Ta<sub>2</sub>Nb<sub>3</sub>C<sub>4</sub> (C2/m) by DFT (r2SCAN) => ΔE<sub>f</sub> -0.7 eV atom⁻¹
Cu<sub>2</sub>Sc<sub>2</sub>O<sub>5</sub> (Pna2<sub>1</sub>) by r2SCAN+U => ΔE<sub>f</sub> -2.5 eV atom⁻¹